DFT results

With rev-vdW-DF2, we obtain for the band of the antisymmetric C-H stretch of CH3 bonded to Si (2 modes per cell) at the reacting site after the step O-H* + SiMe2(NMe2)2 → O-SiMe(NMe2)2* + CH4 on OH-terminated α-cristobalite SiO2(101) with 4.9 single Si-OH groups per nm² (lateral cell size 1.6 nm²) (remark: the product may have lower forms) an avg. bond length (stretching bonds) of 1.103 Å.

With transition-state theory on r2SCAN-D4//PBE0-D3(BJ), we obtain for the gas-phase reaction SnH3(tBu) → SnH4 + Me2C=CH2 (remark: not checked against measurements) a log10 k∞ (s⁻¹) at 200 °C of -22.0, a log10 k∞ (s⁻¹) at 300 °C of -15.8 and a log10 k∞ (s⁻¹) at 400 °C of -11.4.

Calculations on oxygen vacancy (V_O) close to the interface between amorphous Al2O3 and amorphous In3GaZn2O8 (layer: amorphous In3GaZn2O8, distance from interface 1: 3.9 Å, bonded atoms: 1 Ga + 2 In + 1 Zn, Fermi level: VBM of a-In3GaZn2O8, reference: O2 molecules) with r²SCAN (remark: one site in one model; the defect moves or rebonds away from this site; not converged with the cell's size; a lower structure may be missing; not checked against measurements) yield a defect formation energy E_f for q = +2 of -0.79 eV.

With a collision-limit estimate on PBE0-D3(BJ), we obtain for the gas-phase reaction TaF5(NH3) → TaF5 + NH3 (remark: not checked against measurements) an upper limit of log10 k∞ (k∞ in s⁻¹) at 200 °C of 3.8, an upper limit of log10 k∞ (k∞ in s⁻¹) at 300 °C of 6.1 and an upper limit of log10 k∞ (k∞ in s⁻¹) at 400 °C of 7.7.

Calculations on an O atom (neighbours Zn at 1.98 Å (which has 4 O), In at 2.08 Å (4 O), In at 2.11 Å (6 O), In at 2.57 Å (5 O); 2.68 Å from the defect) at an O vacancy holding two H (charge +1; as two H on metals; the missing O was bonded to 2 In and 2 Zn; nearest metals Zn at 2.1 Å, In at 2.3 Å, In at 2.5 Å, In at 3.0 Å and Zn at 3.3 Å) in amorphous In-Zn oxide (In:Zn = 2:1) with HSE06 on r2SCAN geometries (remark: a learned potential made the glass; the structure isn't a minimum in HSE06; this form is never the stable one in HSE06) yield a ¹⁷O Fermi contact term of -5.1 MHz, a principal ¹⁷O HFCC (smallest in magnitude) of 9.4 MHz, an intermediate-magnitude ¹⁷O A-tensor principal component of 9.7 MHz and an oxygen-17 principal hyperfine parameter A of largest magnitude of -34.2 MHz.

Calculations on Hf(OiPr)4 adsorbed on bare β-Mo2N(001) (undissociated, 0.69 molecules/nm²) with vdW-DF2 (remark: the surface is metastable, as it has a lower form) yield a shortest O_ads–Mo_surf bond distance of 2.23 Å.

Calculations on a coherently strained Pd film on a WSe2 monolayer with r2SCAN+rVV10 (remark: this method missed its lab check on wetting; this method wrongly makes the bulk metal magnetic) yield a ΔE per atom for adding monolayer 1 from unstrained bulk metal (< 0 for wetting) of 1.65 eV, a film growth energy per atom for monolayer 2, referenced to the relaxed bulk metal of 0.53 eV, a film growth energy per atom for monolayer 3, referenced to the relaxed bulk metal of 0.33 eV and an areal energy cost of depositing the first monolayer from the bulk metal (negative if favorable) of 2.81 J/m².

Calculations on the reaction HfCl4 → HfCl3* + Cl* at a full inhibitor layer of diethyl sulfide (bound by Et2S → C2H5S* + C2H5*; 2.5 per nm²), less one molecule per cell, on pristine Ru(0001) (1.57 nm² periodic slab, gas held at 10 Pa) with transition-state theory on rev-vdW-DF2//r2SCAN+rVV10 (remark: not checked against measurements; an unconfirmed saddle; with estimated vibrations) yield an activation energy for reaction out of the adsorbed state from the Arrhenius equation at 250 °C of 0.31 eV, a log10 of the forward rate constant from the adsorbed state (s⁻¹) at 250 °C of 10.1, a log10 of the backward rate constant (s⁻¹) at 250 °C of 9.1 and a log10(r_fwd / s⁻¹) per site at 250 °C, reverse reaction neglected of 4.1.

Calculations on F⁻-mediated splitting of Sn(OH)3-OSn(OH)3 (SnO2 model cluster) at its Sn–O bond under aqueous conditions (4 extra explicit H2O, [etchant] = 1 M, incoming ligand coordinates to the metal first) with ωB97M-V/SMD//B3LYP-D4 (remark: this method missed its lab check; includes the metal's uptake of water; the metal may hold too few waters; forms with a further bridge, which can be much lower, were left out) yield a ΔE_elec of the product complex vs. separated reactants of -175.3 kJ mol⁻¹.

Calculations on a Zn atom (bonded to 4 O at 1.90 to 2.23 Å) in amorphous oxide with a metal composition of In:Ga:Zn = 2:1:2 (defect-free, melt-quenched sample 1) with r2SCAN with semicore states (remark: such values missed their lab check; a learned potential made the glass) yield a ⁶⁷Zn quadrupolar coupling constant C_Q of 36.1 MHz.

With LAK on r2SCAN geometries, we obtain for an O atom (bonded to 1 In and 3 Ga; 3.16 Å from the defect) at an O vacancy holding two H (charge 0; as two H on metals; the missing O was bonded to 2 In, 1 Ga and 1 Zn; nearest metals In at 2.1 Å, Zn at 2.2 Å, Ga at 2.3 Å, In at 2.6 Å and Zn at 3.0 Å) in InGaZnO4 in the amorphous phase (remark: such values missed their lab check; a learned potential made the glass) a ¹⁷O NMR quadrupolar coupling parameter C_Q of -2.73 MHz.

Calculations on Hf_Ga in β-Ga2O3 (ground-state structure at each charge state q) with DD-r2SCAN (remark: not checked against measurements) yield a relaxation volume in charge state +1 with the Fermi level at the valence band maximum of 8.1 Å³, a defect relaxation volume in charge state +1 at E_F = E_CBM of 15.2 Å³, a linear strain dependence of the formation energy under in-plane biaxial tension on (001), defect charge +1, Fermi level pinned at the valence band edge of -132 meV/% and a first derivative of the defect formation energy with respect to tensile strain, [100] uniaxial stress, q = +1, Fermi level pinned at the top of the valence band of -24 meV/%.